Computed values

According to r2SCAN+rVV10, one nickel atom on an unsupported 1T-HfS₂ monolayer with two sulfur vacancies, one on each side, at the closest possible distance (at its adsorption site) (remark: this method missed its lab check) has a perpendicular distance from the mid-plane of the sheet of 1.00 Å.
At the harmonic transition-state theory on optB88-vdW//rev-vdW-DF2 level, the reaction CH3C(CH)O* → CH3C(C)O* + H* on Cu(111) (remark: the same calculation in rev-vdW-DF2 missed its lab check on barriers) shows a log10 of the forward rate constant in s⁻¹ at 200 °C of -1.2, a log10 of the forward rate constant in s⁻¹ at 300 °C of 1.3, a log10 of the forward rate constant in s⁻¹ at 400 °C of 3.1 and a log10 of the reverse rate coefficient in s⁻¹ per surface site at 300 °C, for unit coverages of the reacting species of 7.9.